Calculated properties

LaCrTeO6 (P-31c) by r²SCAN+U => V/N 13.4 Å³/atom
Mg3CdSb4 (P21) by r²SCAN+rVV10 => density ρ 4.91 g cm⁻³, ΔE vs. competing phases 36 meV/atom, cohesion energy 2.54 eV/atom
Li6Zn2In4Ga8Se12S5 (P-3m1) by r²SCAN+rVV10 => V/N 22.8 Å³/atom
CaLa2Y (R-3m) by r2SCAN meta-GGA => V/N 38.0 Å³/atom
half-Heusler FeTiTe by HSE06 hybrid DFT => computed smallest valence-to-conduction band separation at the same k-point 2.64 eV
Y3Ta3NiOsIr4Sb6 (Pmm2), (132) surface, no spin by r2SCAN meta-GGA (remark: may be polar) => surface energy 1.66 J/m^2
NiCd (Fd-3m) by r2SCAN meta-GGA => ΔEf -0.01 eV/atom
CdZn2Ge3As2P4 (Fdd2) by r2SCAN meta-GGA => net magnetization 0.00 μB/atom